formula  symmetry  case  functional  remark  P_min (q = 0), lowest principal value of the elastic dipole tensor Pij (P > 0 for expansion) [eV]  second-largest principal component of the elastic dipole tensor for charge state 0 (positive if the defect expands the lattice) [eV]  largest principal value of the elastic dipole tensor in charge state 0 (positive for lattice expansion) [eV]
α-quartz SiO2  -  defect pair of a C substitutional on O and an As substitutional on Si, most favourable atomic arrangement for each defect charge  HSE06  the supercell may bias an open shell's anisotropy; not checked against measurements  -6.2  5.8  14.1
CuAu-I ordered InGaAs2  P-4m2  defect pair of the In vacancy and a S substitutional on As, ordered alloy, lowest-energy configuration for each charge state  r²SCAN  the spin is unsure; not checked against measurements  -14.0  -10.7  -3.9